Simulation summary

We ran r²SCAN with a full core hole on a random O atom in amorphous InGaZnO4 (cooled at 270 K/ps) (defect-free) (remark: such values missed their lab check; a learned potential made the glass) and found that its mean O K-edge absorption onset over the 5 sites bonded to 1 In, 1 Ga and 1 Zn (cross-section threshold 0.25 Mb, 1 eV broadening, calibrated to the measured ZnO peak) is 532.01 eV, its mean O K-edge absorption onset over the 3 sites bonded to 1 In, 1 Ga and 2 Zn (cross-section threshold 0.25 Mb, 1 eV broadening, calibrated to the measured ZnO peak) is 532.27 eV, its site-averaged oxygen K-edge X-ray absorption onset for the 3 atoms bound to 1 indium and 2 zinc (taken at 0.25 Mb after 1 eV broadening and calibration to the experimental peak of ZnO) is 531.38 eV, its site-averaged oxygen K-edge X-ray absorption onset for the 3 atoms bound to 1 indium and 3 zinc (taken at 0.25 Mb after 1 eV broadening and calibration to the experimental peak of ZnO) is 531.99 eV, its O K-edge XAS centroid (528–548 eV, 1 eV broadening, calibrated to the measured ZnO peak, averaged over 32 sites) is 538.47 eV and its center of gravity of the O K-edge absorption spectrum between 528 and 548 eV (broadened by 1 eV, calibrated against the measured peak of ZnO, lowest of 32 sites) is 537.90 eV.